Computed values

Q: What does vdW-DF-C09 give for a (11-20)-oriented surface of rhombohedral CdSnP2 (R3m) (4.2 Å thin film)?
A: The electron affinity χ is 4.09 eV.
As measured, CdSnP2 (chalcopyrite, I-42d) has an electron affinity of 4.41 eV.

Q: What does DFT-r2SCAN give for Au?
A: The DOS near EF (about ±0.2 eV) is 0.262 states/eV per atom and the average Fermi velocity is 14.48 10⁵ m/s.